DFT results

Co_5 cluster on TiN(111) with F at 100% of the next-layer N sites, lowest-energy structure lying parallel to the surface by r²SCAN+rVV10 (remark: an idealized termination) → shortest Co-Co internuclear distance in the cluster 2.24 Å, closest contact with a surface F atom 2.15 Å, net atomic charge summed over the cluster, Bader method 0.75 e, Hirshfeld-partitioned net spin moment on the supported cluster 11.6 μB, adhesion energy relative to the free cluster frozen in its supported geometry (positive = bound) 1.14 eV